DFT (r2SCAN) predicts that the (001) ordered Ge0.5Si0.5O2 surface in P21, no. 4 (14.1 Å thick layer) has a conduction band minimum below the vacuum level of 4.9 eV. DFT-PBEsol gives the (110) surface of sinoite (Si2N2O) (4.7 Å thick layer) a conduction band minimum below the vacuum level of 3.5 eV. DFT (LDA) gives the (10-11) O2 Ti1 surface in P3221, no. 154 (7.8 Å thick layer) a conduction band minimum below the vacuum level of 4.8 eV. In the lab, O2 Ti1 (phase not stated) shows an electron affinity of 3.9 eV. DFT (r2SCAN) gives the (11-20) Ga1 Li1 Te2 surface in R3m, no. 160 (6.6 Å thick layer) a conduction band minimum below the vacuum level of 4.3 eV. PBE+D3 predicts that a sheet of Bi2Te2Se in R-3m (1 layer) has a conduction band minimum below the vacuum level of 4.4 eV. DFT-PBEsol predicts that the (11-20) Cd1 S4 Se1 Zn4 surface in R3m, no. 160 (3.9 Å thick layer) has a conduction band minimum below the vacuum level of 3.3 eV. PBE+D3(BJ) predicts that a two-dimensional structure of Al1 In1 S3 in Cm, no. 8 (number of layers: 1) (remark: doubtful) has a conduction band minimum below the vacuum level of 5.1 eV. TPSS predicts that the (110) zinc-blende AlP surface in F-43m, no. 216 (9.6 Å thick layer) has a conduction band minimum below the vacuum level of 4.7 eV. DFT (r2SCAN) predicts that the (11-20) Sb2 Sr1 Zn2 surface in P-3m1, no. 164 (4.5 Å thick layer) has a conduction band minimum below the vacuum level of 2.9 eV. DFT-PBEsol gives the (100) O2 Zr1 surface in P42/nmc, no. 137 (9.0 Å thick layer) a conduction band minimum below the vacuum level of 2.1 eV. Experimentally, O2 Zr1 (phase not stated) has an electron affinity of 2.5 eV. hybrid DFT (HSE06) predicts that the (010) surface of Ga3PAsSb in Imm2 (4.1 Å film) has a conduction band minimum below the vacuum level of 3.5 eV. RPBE predicts that the (11-20) surface of ZnSiN2 in P3m1 (4.6 Å film) has a conduction band minimum below the vacuum level of 4.2 eV. HSE06@PBE predicts that a (0001) surface slab of N4 Si3 (t ≈ 7 Å, outermost N atoms replaced with As) has a conduction band minimum below the vacuum level of 3.9 eV. r2SCAN+D3(BJ) gives a two-dimensional structure of Mo1 S1 Se1 in Pnma, no. 62 (number of layers: 1) a conduction band minimum below the vacuum level of 4.1 eV. DFT-PBEsol predicts that a (110) surface slab of Ga1 Sb1 (thickness t ≈ 13 Å) has a conduction band minimum below the vacuum level of 4.2 eV. DFT-PBE predicts that the (11-20) Al1 Ga1 In2 P4 surface in P3m1, no. 156 (8.1 Å thick layer) has a conduction band minimum below the vacuum level of 3.8 eV.